Calculated properties

| Crystal | Space group | System | Theory | Remark | Result |
|---|---|---|---|---|---|
| ZrLi2N2 | No. 164 | (10-11) facet, thickness t = 10.0 Å | HSE06@PBE | - | calculated minimum vertical band gap 2.578 eV |
| Li4SiCPN3 | No. 38 | - | PET-OMat-S (machine-learned potential) | doubtful: the cell and its end members may not have kept one structure | E_mix (ref. Li4C2PN3 and Li4Si2PN3, both Amm2) 16.32 meV per atom |
| ordered PtSe1.25Te0.75 | No. 156 | arsenic-on-tellurium substitution (site 1 of 3), 1 out of 9 | PBE+D3(BJ) | - | near-Fermi-level density of states (DOS, window half-width ≈ 0.4 eV) 0.323 states/eV per atom |
| SnHfO4 | No. 65 | tungsten-on-tin substitution, +1.6% biaxial strain in the (100) plane ({110} in the parent tetragonal cell), 1/4 doping | DFT (PBE) | - | substitutional energy 0.07 eV |
| Ge2Sb2Te5 | Cm | neutral Sb-on-Ge antisite (site 1 of 2), 36-atom cell, from the pure elements | MACE-MPA-0 (machine-learned potential) | - | energy of formation -0.03 eV |
| ZnBeSi2C2S2 | - | atomically thin sheet | DFT (PBE) | - | near-Fermi-level density of states (DOS, window half-width ≈ 0.4 eV) 0.161 states/eV per atom |
| SnGe2 | No. 156 | neutral tin vacancy (site 2 of 2), 24-site supercell, μ_Sn at the Sn-rich limit | PBE+D3 | doubtful: it includes the strain energy of another functional's geometry | energy of formation 1.31 eV |
| FeTl2GeTe4 | No. 121 | (100) facet, thickness t = 8.2 Å | DFT (PBEsol) | - | average nearest-neighbor distance ⟨d_NN⟩ 2.783 angstrom; extent of the slab's atomic coordinates along the surface normal 6.905 angstrom; shortest interatomic distance 2.546 angstrom |
| NbTiO4 | No. 65 | - | DFT-LDA | - | cell length a 6.555 angstrom; lattice constant b 6.674 angstrom; c 2.939 angstrom |
| C49 TiSi2 | Cmcm | Hf substituting for Ti, 10% Hf | DFT (PBE) | - | cell length a 3.561 angstrom; lattice constant b 13.69 angstrom; c 3.586 angstrom; average distance from the impurity site to the 10 nearest atoms 2.731 angstrom; relative change in volume per atom 1.591 % |
| ordered Ga0.2Al0.8As0.8Sb0.2 | No. 8 | tellurium-on-arsenic substitution (site 4 of 4), 1 out of 12 | PBE+D3(BJ) | doubtful: the moment doesn't fit the electron count, so bands are partly filled on this k-mesh | calculated maximum bandgap in the neighbourhood of the Fermi energy 0.238 eV; calculated HOMO-LUMO gap 0.000 eV |
| LaSr | No. 187 | (11-20) facet, thickness t = 11.6 Å | DFT (PBEsol) | - | calculated E_g 0.00 eV |